Computed values

With r2SCAN, we obtain for P on Si's site near the interface of SiO2 on the polar faces of 4H-SiC (3.2 Å into the 4H-SiC from interface 1, the Si face, (0001), of 4H-SiC against SiO2) (remark: one site in one model; shallow levels aren't counted) a lowest-energy charge state throughout the 4H-SiC gap of 1 e.